Computed values

1. Li7O3 [P2/m]: DFT (r2SCAN) total magnetic moment per atom 0.00 μB per atom
2. In2S3 [P-3m1], no spin: r2SCAN+rVV10 ρ 4.45 g cm⁻³, cohesive energy 3.64 eV atom⁻¹; vs experiment: In2S3 (I41/amd): density = 4.63 g/cm³, cohesive energy = 3.45 eV per atom (heats of formation)
3. Au3MoP2 [P-6m2]: r2SCAN+rVV10 ΔH_f -0.15 eV atom⁻¹
4. Zn2CoSi [P1]: DFT (r2SCAN) (remark: the magnetic order is undecided) total magnetic moment per atom 0.02 μB per atom